First-principles data

| formula | case | method | remark | zero-point correction to the solution energy at the most stable site from Br2 gas [eV] |
|---|---|---|---|---|
| additional Br atom in a-TaN | mean over cells | r2SCAN | not checked against measurements; a site's energy may be too low, if the glass itself settled; a most stable site has a host atom moved to another place, and a lower one may have been missed; a cell of the glass isn't fully settled; a learned potential made the glass | 0.02 |